Calculated properties

* In₃Te₄ (R3̄m, no. 166), In-site Cr (Cr_In) (site 1 of 2), 1/12 substitution: rVV10 density of states within about 0.4 eV of the Fermi level 0.363 states/eV per atom, spin polarisation near the Fermi level 1.57 %, net spin moment of the cell 3.215 μB, largest spin moment on one atom 3.163 μB
* TiMo2Mn (F-43m), Fe substituting for Mn, 1 in 8: r²SCAN density of states within about 0.4 eV of the Fermi level 0.677 states/eV per atom
* ScIr₂In (Fm3̄m, no. 225): HSE06 (remark: doubtful: the average over energy may be far from the value at the Fermi level itself, and can even change the other way) density of states within about 0.4 eV of the Fermi level 0.172 states/eV per atom
* Nb₃Mo₃SnGe (R3, no. 146): SG4 density of states within about 0.4 eV of the Fermi level 0.478 states/eV per atom
* Ni₂In₃Sb (Fmm2, no. 42): r2SCAN+rVV10 density of states within about 0.4 eV of the Fermi level 0.455 states/eV per atom
* La4BiTe7 (P-4m2): HSE06 (remark: doubtful) density of states within about 0.4 eV of the Fermi level 0.157 states/eV per atom
* rock-salt zirconium carbide, Zr-site Gd (Gd_Zr), 1/16 substitution: LDA+U+SOC density of states within about 0.4 eV of the Fermi level 0.172 states/eV per atom, net spin moment of the cell 6.951 μB, largest spin moment on one atom 6.823 μB, largest orbital moment on one atom, in size 0.006 μB
* La2Pt3Zn2 (P21/m), Ga substituting for Zn, 1 in 8: r²SCAN density of states within about 0.4 eV of the Fermi level 0.507 states/eV per atom
* Cu2Te (C2/m), neutral Te-on-Cu antisite (11-fold site), 24-atom cell: r2SCAN+D3(BJ) density of states within about 0.4 eV of the Fermi level 0.267 states/eV per atom
* Heusler NbCo₂Al (Fm3̄m, no. 225), Co-site Cu (Cu_Co), x_Cu = 25%: r2SCAN+rVV10 density of states within about 0.4 eV of the Fermi level 0.367 states/eV per atom, spin polarisation near the Fermi level -12.31 %, net spin moment of the cell 2.881 μB, largest spin moment on one atom 1.387 μB
* CuAu23Si4 (I4/mmm): PBEsol density of states within about 0.4 eV of the Fermi level 0.313 states/eV per atom
* ZrPdSb (Pnma, no. 62), neutral Zr-on-Pd antisite defect (Zr_Pd), cell size N_atoms = 24: PBEsol density of states within about 0.4 eV of the Fermi level 0.578 states/eV per atom
* Co₄NiSi₁₀ (I4/mmm, no. 139): v2-sregTM density of states within about 0.4 eV of the Fermi level 0.293 states/eV per atom
* Nb₂Cr₃Si (P6₃/mmc, no. 194), neutral Cr vacancy (V_Cr), cell size N_atoms = 36: PBEsol density of states within about 0.4 eV of the Fermi level 0.727 states/eV per atom
* La₂Rh₃PdSn₂ (P3m1, no. 156), Sn-site In (In_Sn) (next to 3 Pd and 3 Rh), 1/8 substitution: PBEsol density of states within about 0.4 eV of the Fermi level 0.604 states/eV per atom
* Ba₂Fe₂OS₂F₂ (I4/mmm, no. 139), neutral S vacancy (V_S), cell size N_atoms = 36: r2SCAN+rVV10 density of states within about 0.4 eV of the Fermi level 0.102 states/eV per atom, spin polarisation near the Fermi level -97.85 %, net spin moment of the cell 30 μB, largest spin moment on one atom 3.352 μB